First-principles data

When the reaction MoH(Cp)* → MoH* + (Cp)* on Mo(111) is calculated with rev-vdW-DF2, the Mo-C distance in the transition state (breaking bond) is 3.19 Å, the magnitude of the transition state's imaginary frequency (rigid slab) is 101 cm-1, the net Bader charge on the adsorbate in the transition state is -1.17 e and the zero-point correction to the forward barrier is -0.15 eV.
When the reaction Mo(C6H6)* → Mo* + C6H6* on Mo/N-terminated β-Mo2N(001) is calculated with rev-vdW-DF2 (remark: DFT didn't follow the whole path), the Mo-C distance in the transition state (breaking bond) is 2.83 Å, the magnitude of the transition state's imaginary frequency (rigid slab) is 56 cm-1, the net Bader charge on the adsorbate in the transition state is -0.71 e and the zero-point correction to the forward barrier is -0.08 eV.